With r2SCAN+U, we obtain for Co<sub>3</sub>Mn<sub>3</sub>Ti<sub>2</sub>O<sub>16</sub> [Cm] a net magnetic moment μ of 0.00 Bohr magnetons per atom.

With r2SCAN, we obtain for LiAg<sub>2</sub>Bi<sub>3</sub>S<sub>6</sub> [C2/m] a theoretical E<sub>g</sub> (direct) of 1.57 eV and a theoretical band gap including spin-orbit coupling of 0.48 eV.

Calculations on KBaY(BO<sub>3</sub>)<sub>2</sub> [R3m] with r2SCAN yield an average electron effective mass of 0.58 m_0.

With r2SCAN, we obtain for lanthanum orthoborate (LaBO<sub>3</sub>) [Cmcm] an occupation n_5d per La atom of 1.1, an occupied La 5d band center relative to the valence band maximum of -2.40 eV, an occupation n_4f per La atom of 0.2, an occupied La 4f band center relative to the valence band maximum of -1.40 eV, an occupation n_2p per B atom of 1.0 and an occupied B 2p band center relative to the valence band maximum of -4.87 eV.